Calculated properties

tetragonal cadmium gallate (P-42m) (under biaxial strain of +2.4% in the (001) plane, other dimensions fixed) was studied in r²SCAN+D4, where its low-frequency dielectric constant equals 7.6.
Within DFT (PBEsol), rhombohedral TiSi5C6 (R3) is found to have a low-frequency dielectric constant of 14.1.
Within r2SCAN meta-GGA, rhombohedral Al3RhS6 (R-3) (+1.6% strain applied along the [0001] axis) is found to have a low-frequency dielectric constant of 15.7.
Within DFT (PBEsol), monoclinic lanthanum dititanate (C2/m) is found to have a low-frequency dielectric constant of 12.9. In the lab, La2Ti2O7 (P21) shows a static permittivity of 50 (ceramic).